Relaxed structures from a DFT study of interstitial H near the interface of pseudomorphic Ge on Si(001)

They can include metastable forms and reference structures, such as a clean host or a free molecule. Learned potentials proposed many of the starting structures, and made any amorphous part.

A periodic cell (Ge120HSi120, net moment 1 μB), relaxed in r2SCAN:
241
Lattice="12.174 0 0 0 12.174 0 0 0 33.8162" pbc="T T T"
Ge 7.914 0.61 0.711
Ge 11.568 1.826 0.71
Ge 3.045 3.044 0.712
Ge 6.698 4.264 0.712
Ge 10.349 5.479 0.71
Ge 1.828 6.696 0.714
Ge 5.48 7.915 0.714
Ge 9.132 9.131 0.712
Ge 0.61 10.347 0.712
Ge 4.263 11.566 0.713
Ge 0.002 -0.001 2.172
Ge 3.655 1.219 2.173
Ge 7.309 2.438 2.172
Ge 10.963 3.653 2.17
Ge 2.439 4.87 2.175
Ge 6.09 6.088 2.176
Ge 9.742 7.305 2.172
Ge 1.221 8.523 2.176
Ge 4.873 9.741 2.176
Ge 8.523 10.959 2.172
Ge 1.829 0.605 3.627
Ge 5.483 1.831 3.627
Ge 9.139 3.045 3.627
Ge 0.613 4.261 3.629
Ge 4.265 5.479 3.633
Ge 7.918 6.699 3.631
Ge 11.568 7.913 3.629
Ge 3.048 9.131 3.633
Ge 6.7 10.351 3.631
Ge 10.347 11.57 3.628
Ge 6.094 0.008 5.085
Ge 9.746 1.224 5.09
Ge 1.219 2.43 5.082
Ge 4.875 3.652 5.091
Ge 8.531 4.87 5.084
Ge 0.008 6.088 5.087
Ge 3.656 7.305 5.091
Ge 7.313 8.525 5.09
Ge 10.954 9.743 5.08
Ge 2.44 10.959 5.09
Ge 7.918 0.618 6.546
Ge 3.045 3.033 6.542
Ge 6.71 4.261 6.545
Ge 10.358 5.479 6.549
Ge 5.486 7.915 6.548
Ge 0.602 10.354 6.537
Ge 4.269 11.573 6.544
Ge 11.573 1.833 6.552
Ge 1.831 6.697 6.553
Ge 9.14 9.131 6.551
Ge 0 0 8.005
Ge 3.655 1.216 8.012
Ge 7.31 2.44 8.013
Ge 10.969 3.66 8.015
Ge 2.427 4.852 7.995
Ge 6.107 6.087 8
Ge 9.758 7.302 8.008
Ge 1.198 8.53 7.993
Ge 4.879 9.748 7.998
Ge 8.523 10.964 8
Ge 4.268 5.46 9.434
Ge 3.032 9.148 9.433
Ge 1.824 0.601 9.47
Ge 5.48 1.833 9.475
Ge 9.144 3.047 9.475
Ge 0.612 4.299 9.495
Ge 7.934 6.701 9.47
Ge 11.588 7.886 9.495
Ge 6.703 10.353 9.464
Ge 10.345 11.568 9.465
Ge 3.682 7.315 10.839
Ge 6.088 0 10.927
Ge 9.744 1.217 10.934
Ge 1.215 2.437 10.913
Ge 4.887 3.666 10.933
Ge 8.574 4.887 10.93
Ge 7.326 8.531 10.918
Ge 10.956 9.738 10.913
Ge 2.437 10.951 10.933
Ge 0.158 6.141 11.002
Ge 7.912 0.608 12.393
Ge 11.568 1.84 12.396
Ge 3.045 3.016 12.379
Ge 6.729 4.271 12.393
Ge 10.424 5.51 12.39
Ge 5.488 7.912 12.352
Ge 9.141 9.136 12.389
Ge 0.586 10.369 12.38
Ge 4.267 11.556 12.392
Ge 2.16 6.807 12.69
H 3.478 7.249 13.561
Ge 6.056 6.084 13.836
Ge 9.715 7.298 13.848
Ge 4.846 9.713 13.838
Ge 12.161 0.011 13.855
Ge 3.647 1.201 13.854
Ge 7.292 2.43 13.852
Ge 10.935 3.659 13.853
Ge 2.411 4.755 13.912
Ge 1.127 8.598 13.913
Ge 8.508 10.951 13.851
Ge 1.817 0.603 15.318
Ge 5.468 1.824 15.316
Ge 9.113 3.041 15.312
Ge 0.567 4.225 15.344
Ge 4.249 5.435 15.32
Ge 7.884 6.686 15.302
Ge 11.504 7.92 15.344
Ge 3.009 9.155 15.322
Ge 6.673 10.337 15.302
Ge 10.332 11.565 15.313
Ge 3.634 7.297 16.749
Ge 9.732 1.219 16.777
Ge 1.208 2.415 16.799
Ge 4.881 3.642 16.801
Ge 8.511 4.87 16.774
Ge 12.167 6.088 16.779
Ge 7.293 8.517 16.769
Ge 10.932 9.753 16.798
Ge 2.438 10.969 16.802
Ge 6.079 12.167 16.772
Si 7.904 0.605 18.178
Si 11.554 1.814 18.194
Si 3.042 3.038 18.188
Si 6.701 4.253 18.196
Si 10.34 5.477 18.178
Si 1.824 6.695 18.178
Si 5.46 7.907 18.165
Si 9.108 9.132 18.19
Si 0.601 10.351 18.187
Si 4.261 11.576 18.195
Si 7.306 2.428 19.544
Si 10.949 3.65 19.537
Si 2.429 4.868 19.534
Si 6.078 6.088 19.531
Si 9.729 7.302 19.535
Si 1.21 8.52 19.534
Si 4.862 9.734 19.531
Si 8.506 10.957 19.543
Si 12.161 12.166 19.549
Si 3.649 1.221 19.55
Si 1.819 0.606 20.902
Si 5.476 1.828 20.905
Si 9.129 3.038 20.903
Si 0.603 4.259 20.895
Si 4.255 5.478 20.895
Si 7.903 6.695 20.895
Si 11.558 7.91 20.894
Si 3.036 9.129 20.894
Si 6.682 10.345 20.899
Si 10.335 11.56 20.904
Si 9.735 1.214 22.263
Si 1.212 2.434 22.257
Si 4.866 3.655 22.26
Si 8.515 4.869 22.255
Si 12.168 6.085 22.255
Si 3.646 7.304 22.255
Si 7.299 8.52 22.257
Si 10.949 9.734 22.259
Si 2.429 10.953 22.258
Si 6.079 12.172 22.26
Si 7.907 0.606 23.618
Si 11.562 1.824 23.619
Si 3.039 3.044 23.616
Si 6.692 4.262 23.618
Si 10.342 5.477 23.614
Si 1.821 6.695 23.614
Si 5.472 7.912 23.615
Si 9.124 9.127 23.618
Si 0.603 10.345 23.616
Si 4.254 11.564 23.618
Si 3.647 1.218 24.976
Si 7.3 2.434 24.976
Si 10.952 3.652 24.975
Si 2.43 4.87 24.975
Si 6.083 6.088 24.977
Si 9.735 7.302 24.976
Si 1.213 8.52 24.975
Si 4.866 9.738 24.976
Si 8.518 10.955 24.977
Si 12.171 12.172 24.976
Si 1.823 0.608 26.335
Si 5.474 1.826 26.335
Si 9.127 3.043 26.334
Si 0.605 4.261 26.334
Si 4.257 5.478 26.334
Si 7.909 6.695 26.336
Si 11.562 7.912 26.334
Si 3.04 9.129 26.334
Si 6.692 10.346 26.335
Si 10.345 11.564 26.335
Si 6.085 -0.001 27.693
Si 9.737 1.217 27.694
Si 1.214 2.435 27.693
Si 4.867 3.652 27.694
Si 8.519 4.869 27.694
Si 12.172 6.087 27.694
Si 3.65 7.304 27.694
Si 7.303 8.521 27.695
Si 10.955 9.739 27.694
Si 2.433 10.956 27.694
Si 7.911 0.608 29.052
Si 11.563 1.826 29.053
Si 3.041 3.044 29.052
Si 6.693 4.261 29.053
Si 10.346 5.478 29.052
Si 1.824 6.696 29.053
Si 5.476 7.913 29.053
Si 9.129 9.13 29.053
Si 0.607 10.348 29.052
Si 4.26 11.565 29.053
Si 0 0 30.412
Si 3.652 1.218 30.411
Si 7.303 2.434 30.411
Si 10.956 3.653 30.412
Si 2.434 4.87 30.412
Si 6.086 6.087 30.412
Si 9.739 7.305 30.412
Si 1.217 8.522 30.412
Si 4.869 9.739 30.412
Si 8.521 10.957 30.412
Si 1.827 0.609 31.771
Si 5.478 1.827 31.771
Si 9.13 3.044 31.771
Si 0.608 4.261 31.772
Si 4.261 5.479 31.772
Si 7.913 6.697 31.771
Si 11.565 7.913 31.771
Si 3.044 9.131 31.772
Si 6.696 10.348 31.772
Si 10.348 11.566 31.771
Si 6.087 0.001 33.126
Si 9.74 1.218 33.125
Si 1.219 2.435 33.125
Si 4.871 3.653 33.126
Si 8.523 4.871 33.124
Si 0.002 6.088 33.126
Si 3.654 7.305 33.127
Si 7.305 8.522 33.127
Si 10.958 9.739 33.126
Si 2.436 10.957 33.127

A periodic cell (Ge120HSi120, net moment 1 μB), relaxed in r2SCAN:
241
Lattice="12.174 0 0 0 12.174 0 0 0 33.8162" pbc="T T T"
Ge 7.908 0.607 0.714
Ge 11.56 1.826 0.715
Ge 3.039 3.043 0.715
Ge 6.692 4.261 0.713
Ge 10.344 5.475 0.713
Ge 1.822 6.693 0.714
Ge 5.475 7.911 0.714
Ge 9.127 9.129 0.713
Ge 0.606 10.345 0.713
Ge 4.256 11.565 0.714
Ge 3.646 1.217 2.177
Ge 7.3 2.435 2.174
Ge 10.95 3.65 2.179
Ge 2.429 4.868 2.178
Ge 6.081 6.085 2.177
Ge 9.733 7.301 2.174
Ge 1.211 8.518 2.176
Ge 4.862 9.737 2.173
Ge 8.514 10.953 2.175
Ge 12.17 12.171 2.173
Ge 1.819 0.608 3.632
Ge 5.474 1.829 3.629
Ge 9.122 3.042 3.634
Ge 0.603 4.258 3.634
Ge 4.255 5.477 3.635
Ge 7.907 6.693 3.632
Ge 11.557 7.907 3.631
Ge 3.037 9.126 3.631
Ge 6.686 10.345 3.63
Ge 10.342 11.562 3.626
Ge 6.082 0.001 5.083
Ge 9.735 1.212 5.086
Ge 1.21 2.432 5.093
Ge 4.862 3.651 5.093
Ge 8.511 4.868 5.094
Ge 12.166 6.083 5.093
Ge 3.644 7.303 5.094
Ge 7.288 8.517 5.088
Ge 10.94 9.733 5.083
Ge 2.425 10.952 5.086
Ge 7.912 0.6 6.541
Ge 11.555 1.825 6.55
Ge 9.111 9.131 6.543
Ge 0.593 10.339 6.536
Ge 4.255 11.568 6.536
Ge 3.036 3.041 6.551
Ge 6.684 4.263 6.556
Ge 10.338 5.474 6.551
Ge 1.817 6.694 6.553
Ge 5.468 7.906 6.557
Ge 3.648 1.211 8.004
Ge 7.31 2.426 7.993
Ge 10.947 3.65 8.013
Ge 2.433 4.869 8.011
Ge 6.066 6.08 8.027
Ge 9.714 7.306 7.997
Ge 1.207 8.525 8.004
Ge 4.867 9.75 7.995
Ge 8.509 10.951 8.013
Ge 12.159 12.16 7.995
Ge 1.813 0.587 9.447
Ge 5.489 1.816 9.447
Ge 11.536 7.927 9.448
Ge 3.044 9.141 9.446
Ge 9.117 3.043 9.473
Ge 0.602 4.261 9.467
Ge 4.24 5.47 9.5
Ge 7.9 6.691 9.478
Ge 6.684 10.338 9.476
Ge 10.338 11.566 9.469
Ge 9.718 1.214 10.93
Ge 1.174 2.398 10.898
Ge 4.855 3.608 10.923
Ge 8.489 4.86 10.94
Ge 12.109 6.094 10.897
Ge 3.613 7.326 10.922
Ge 7.279 8.508 10.942
Ge 10.937 9.739 10.93
Ge 2.423 10.95 10.925
Ge 6.074 12.17 10.927
Ge 3.016 2.931 12.335
Ge 1.731 6.769 12.335
Ge 7.898 0.604 12.393
Ge 11.541 1.83 12.391
Ge 6.661 4.259 12.411
Ge 10.32 5.473 12.395
Ge 5.451 7.883 12.409
Ge 9.113 9.125 12.396
Ge 0.593 10.359 12.389
Ge 4.254 11.546 12.391
H 4.07 5.421 12.72
Ge 2.741 4.972 13.578
Ge 11.026 3.682 13.849
Ge 0.002 0.013 13.85
Ge 3.655 1.189 13.864
Ge 7.336 2.446 13.852
Ge 6.092 6.084 13.895
Ge 9.748 7.309 13.858
Ge 1.194 8.544 13.864
Ge 4.875 9.728 13.853
Ge 8.519 10.957 13.854
Ge 0.751 4.309 15.25
Ge 1.826 0.608 15.327
Ge 5.496 1.838 15.309
Ge 9.18 3.061 15.312
Ge 7.932 6.704 15.325
Ge 11.564 7.915 15.328
Ge 3.046 9.125 15.31
Ge 6.697 10.347 15.317
Ge 10.352 11.567 15.309
Ge 4.289 5.488 15.406
Ge 6.09 0.006 16.773
Ge 9.754 1.223 16.773
Ge 1.231 2.466 16.758
Ge 4.881 3.633 16.815
Ge 8.544 4.875 16.779
Ge 0.028 6.071 16.758
Ge 3.644 7.325 16.816
Ge 7.314 8.527 16.784
Ge 10.955 9.744 16.781
Ge 2.435 10.949 16.777
Si 7.922 0.614 18.175
Si 11.582 1.835 18.172
Si 3.044 3.031 18.196
Si 6.719 4.26 18.189
Si 10.37 5.478 18.177
Si 1.816 6.704 18.198
Si 5.49 7.923 18.192
Si 9.134 9.138 18.189
Si 0.61 10.349 18.184
Si 4.265 11.565 18.178
Si 0.009 0.007 19.533
Si 3.656 1.209 19.544
Si 7.321 2.434 19.542
Si 10.97 3.654 19.535
Si 2.442 4.871 19.538
Si 6.097 6.089 19.537
Si 9.751 7.305 19.534
Si 1.214 8.528 19.548
Si 4.879 9.748 19.543
Si 8.528 10.966 19.539
Si 1.831 0.606 20.903
Si 5.487 1.826 20.897
Si 9.145 3.044 20.9
Si 0.618 4.262 20.9
Si 4.269 5.479 20.897
Si 7.924 6.698 20.896
Si 11.566 7.917 20.906
Si 3.049 9.134 20.899
Si 6.704 10.356 20.902
Si 10.356 11.572 20.896
Si 6.094 0.005 22.262
Si 9.749 1.22 22.261
Si 1.224 2.435 22.26
Si 4.876 3.653 22.256
Si 8.529 4.872 22.256
Si 0.004 6.088 22.259
Si 3.658 7.306 22.256
Si 7.311 8.524 22.256
Si 10.958 9.744 22.26
Si 2.438 10.955 22.262
Si 7.92 0.612 23.619
Si 11.573 1.827 23.621
Si 3.05 3.044 23.617
Si 6.702 4.262 23.615
Si 10.353 5.479 23.618
Si 1.831 6.697 23.616
Si 5.484 7.915 23.615
Si 9.133 9.134 23.619
Si 0.611 10.348 23.619
Si 4.266 11.567 23.618
Si 0.004 0 24.979
Si 3.656 1.219 24.978
Si 7.309 2.438 24.977
Si 10.96 3.653 24.978
Si 2.439 4.87 24.976
Si 6.091 6.088 24.974
Si 9.742 7.306 24.977
Si 1.22 8.521 24.977
Si 4.873 9.74 24.976
Si 8.524 10.959 24.978
Si 1.829 0.609 26.337
Si 5.482 1.827 26.336
Si 9.133 3.045 26.337
Si 0.612 4.262 26.336
Si 4.264 5.479 26.334
Si 7.916 6.697 26.335
Si 11.568 7.913 26.336
Si 3.046 9.131 26.335
Si 6.698 10.349 26.336
Si 10.351 11.566 26.337
Si 6.088 0 27.696
Si 9.74 1.218 27.696
Si 1.219 2.435 27.695
Si 4.871 3.653 27.695
Si 8.523 4.871 27.696
Si 0.001 6.087 27.696
Si 3.654 7.305 27.694
Si 7.306 8.522 27.695
Si 10.958 9.739 27.696
Si 2.436 10.956 27.696
Si 7.913 0.608 29.055
Si 11.566 1.826 29.054
Si 3.044 3.044 29.054
Si 6.696 4.261 29.054
Si 10.349 5.478 29.054
Si 1.827 6.696 29.054
Si 5.479 7.913 29.054
Si 9.131 9.13 29.054
Si 0.609 10.348 29.054
Si 4.261 11.565 29.055
Si 12.173 0 30.413
Si 3.65 1.217 30.414
Si 7.303 2.434 30.413
Si 10.955 3.651 30.414
Si 2.434 4.869 30.413
Si 6.086 6.087 30.413
Si 9.739 7.304 30.413
Si 1.217 8.521 30.414
Si 4.869 9.738 30.413
Si 8.521 10.956 30.414
Si 1.824 0.609 31.774
Si 5.476 1.826 31.773
Si 9.128 3.042 31.773
Si 0.607 4.26 31.773
Si 4.259 5.478 31.773
Si 7.912 6.695 31.773
Si 11.564 7.912 31.773
Si 3.042 9.13 31.773
Si 6.694 10.347 31.774
Si 10.346 11.565 31.774
Si 6.083 -0.001 33.128
Si 9.735 1.216 33.129
Si 1.214 2.434 33.129
Si 4.866 3.651 33.128
Si 8.519 4.868 33.127
Si 12.171 6.085 33.128
Si 3.649 7.303 33.128
Si 7.301 8.52 33.128
Si 10.954 9.738 33.128
Si 2.432 10.955 33.127

A periodic cell (Ge120HSi120, net moment 1 μB), relaxed in r2SCAN:
241
Lattice="12.174 0 0 0 12.174 0 0 0 33.8162" pbc="T T T"
Ge 7.914 0.612 0.713
Ge 11.568 1.829 0.713
Ge 3.046 3.046 0.714
Ge 6.698 4.264 0.714
Ge 10.35 5.482 0.713
Ge 1.828 6.696 0.713
Ge 5.481 7.914 0.715
Ge 9.134 9.132 0.715
Ge 0.612 10.35 0.713
Ge 4.265 11.566 0.714
Ge 0.007 0.004 2.175
Ge 3.659 1.22 2.173
Ge 7.309 2.439 2.176
Ge 10.961 3.657 2.174
Ge 2.439 4.872 2.177
Ge 6.091 6.089 2.178
Ge 9.744 7.307 2.179
Ge 1.22 8.522 2.173
Ge 4.874 9.741 2.177
Ge 8.524 10.96 2.173
Ge 1.835 0.613 3.63
Ge 5.483 1.831 3.631
Ge 9.137 3.05 3.631
Ge 0.613 4.264 3.631
Ge 4.266 5.48 3.635
Ge 7.917 6.699 3.634
Ge 11.572 7.915 3.634
Ge 3.046 9.128 3.629
Ge 6.701 10.35 3.632
Ge 10.352 11.569 3.625
Ge 6.095 0.005 5.086
Ge 9.754 1.224 5.083
Ge 1.232 2.441 5.088
Ge 4.877 3.655 5.093
Ge 8.528 4.874 5.093
Ge 0.009 6.089 5.093
Ge 3.658 7.306 5.093
Ge 7.311 8.525 5.093
Ge 10.958 9.746 5.085
Ge 2.438 10.955 5.083
Ge 7.928 0.618 6.536
Ge 11.584 1.826 6.543
Ge 9.139 9.133 6.55
Ge 0.608 10.358 6.541
Ge 4.266 11.563 6.535
Ge 3.052 3.052 6.557
Ge 6.704 4.263 6.552
Ge 10.356 5.483 6.551
Ge 1.836 6.694 6.556
Ge 5.484 7.916 6.551
Ge 0.011 0.006 8.013
Ge 3.653 1.207 7.994
Ge 7.314 2.433 8.004
Ge 10.98 3.652 7.997
Ge 2.454 4.877 8.027
Ge 6.087 6.088 8.011
Ge 9.746 7.307 8.013
Ge 1.21 8.531 7.992
Ge 4.872 9.746 8.004
Ge 8.535 10.971 7.995
Ge 5.476 1.816 9.445
Ge 9.158 3.03 9.449
Ge 3.03 9.141 9.446
Ge 6.707 10.37 9.448
Ge 1.836 0.619 9.476
Ge 0.62 4.266 9.478
Ge 4.28 5.487 9.5
Ge 7.918 6.696 9.467
Ge 11.576 7.914 9.473
Ge 10.356 11.565 9.469
Ge 6.097 0.008 10.925
Ge 9.758 1.218 10.931
Ge 1.242 2.449 10.942
Ge 4.907 3.631 10.921
Ge 8.585 4.864 10.898
Ge 0.03 6.098 10.94
Ge 3.665 7.349 10.923
Ge 7.346 8.559 10.899
Ge 10.976 9.743 10.93
Ge 2.447 10.961 10.927
Ge 6.789 4.188 12.335
Ge 5.503 8.027 12.335
Ge 7.928 0.599 12.389
Ge 11.581 1.833 12.397
Ge 3.07 3.074 12.409
Ge 10.374 5.485 12.396
Ge 1.859 6.698 12.41
Ge 9.153 9.126 12.391
Ge 0.622 10.354 12.393
Ge 4.266 11.585 12.39
H 4.446 5.534 12.713
Ge 5.771 5.983 13.574
Ge 0.002 0.001 13.854
Ge 3.645 1.23 13.853
Ge 7.326 2.414 13.865
Ge 10.945 3.648 13.858
Ge 2.427 4.873 13.894
Ge 9.668 7.275 13.851
Ge 1.184 8.512 13.852
Ge 4.866 9.769 13.864
Ge 8.518 10.944 13.85
Ge 7.766 6.647 15.248
Ge 1.824 0.61 15.317
Ge 5.475 1.832 15.31
Ge 9.13 3.043 15.329
Ge 0.588 4.253 15.325
Ge 11.514 7.896 15.312
Ge 3.025 9.12 15.309
Ge 6.694 10.349 15.328
Ge 10.342 11.565 15.308
Ge 4.231 5.47 15.406
Ge 6.085 0.008 16.778
Ge 9.74 1.213 16.781
Ge 1.208 2.431 16.784
Ge 4.877 3.633 16.815
Ge 8.493 4.888 16.758
Ge 12.151 6.082 16.779
Ge 3.639 7.325 16.815
Ge 7.291 8.491 16.758
Ge 10.94 9.735 16.773
Ge 2.43 10.951 16.773
Si 7.91 0.609 18.184
Si 11.56 1.82 18.189
Si 3.032 3.035 18.192
Si 6.705 4.254 18.198
Si 10.325 5.479 18.178
Si 1.802 6.697 18.189
Si 5.477 7.927 18.196
Si 9.113 9.123 18.172
Si 0.599 10.343 18.176
Si 4.256 11.566 18.178
Si 3.642 1.21 19.543
Si 7.306 2.429 19.548
Si 10.944 3.652 19.534
Si 2.424 4.869 19.538
Si 6.078 6.087 19.538
Si 9.724 7.304 19.535
Si 1.2 8.523 19.542
Si 4.864 9.748 19.544
Si 8.511 10.95 19.533
Si 12.166 12.166 19.539
Si 1.817 0.601 20.902
Si 5.471 1.824 20.899
Si 9.129 3.041 20.906
Si 0.597 4.259 20.896
Si 4.252 5.478 20.897
Si 7.902 6.696 20.9
Si 11.55 7.913 20.9
Si 3.034 9.131 20.897
Si 6.69 10.352 20.904
Si 10.338 11.559 20.896
Si 6.082 0.002 22.262
Si 9.737 1.213 22.26
Si 1.21 2.433 22.256
Si 4.863 3.652 22.256
Si 8.516 4.87 22.259
Si 12.165 6.086 22.256
Si 3.644 7.305 22.256
Si 7.296 8.522 22.26
Si 10.945 9.738 22.261
Si 2.427 10.953 22.262
Si 7.909 0.61 23.619
Si 11.561 1.824 23.619
Si 3.037 3.042 23.615
Si 6.689 4.261 23.616
Si 10.341 5.478 23.618
Si 1.819 6.695 23.615
Si 5.47 7.913 23.617
Si 9.122 9.13 23.621
Si 0.6 10.345 23.619
Si 4.255 11.564 23.618
Si 12.17 -0.001 24.978
Si 3.647 1.217 24.976
Si 7.301 2.436 24.977
Si 10.952 3.652 24.977
Si 2.429 4.869 24.975
Si 6.082 6.087 24.976
Si 9.734 7.304 24.979
Si 1.212 8.52 24.977
Si 4.864 9.739 24.978
Si 8.516 10.957 24.979
Si 1.823 0.608 26.336
Si 5.474 1.826 26.335
Si 9.127 3.044 26.336
Si 0.605 4.261 26.335
Si 4.256 5.478 26.334
Si 7.908 6.695 26.336
Si 11.561 7.913 26.337
Si 3.039 9.13 26.336
Si 6.691 10.348 26.337
Si 10.344 11.565 26.337
Si 6.084 0.001 27.696
Si 9.736 1.218 27.695
Si 1.215 2.435 27.695
Si 4.867 3.653 27.694
Si 8.519 4.87 27.696
Si 12.171 6.087 27.695
Si 3.649 7.305 27.695
Si 7.302 8.522 27.695
Si 10.954 9.74 27.696
Si 2.433 10.957 27.696
Si 7.911 0.609 29.054
Si 11.563 1.827 29.054
Si 3.041 3.044 29.054
Si 6.693 4.261 29.054
Si 10.346 5.479 29.054
Si 1.824 6.696 29.054
Si 5.476 7.914 29.054
Si 9.129 9.131 29.054
Si 0.607 10.349 29.055
Si 4.259 11.566 29.055
Si 0 0.002 30.414
Si 3.651 1.219 30.413
Si 7.303 2.436 30.413
Si 10.956 3.653 30.413
Si 2.434 4.871 30.413
Si 6.087 6.088 30.413
Si 9.739 7.306 30.414
Si 1.217 8.523 30.413
Si 4.87 9.74 30.414
Si 8.522 10.958 30.413
Si 1.827 0.61 31.774
Si 5.478 1.828 31.773
Si 9.13 3.045 31.773
Si 0.608 4.262 31.772
Si 4.261 5.48 31.773
Si 7.913 6.697 31.773
Si 11.566 7.915 31.773
Si 3.044 9.131 31.773
Si 6.697 10.349 31.774
Si 10.348 11.567 31.773
Si 6.089 0.002 33.127
Si 9.74 1.22 33.127
Si 1.219 2.437 33.127
Si 4.871 3.655 33.128
Si 8.523 4.872 33.128
Si 0.001 6.089 33.127
Si 3.654 7.306 33.128
Si 7.307 8.523 33.129
Si 10.959 9.742 33.128
Si 2.438 10.958 33.128
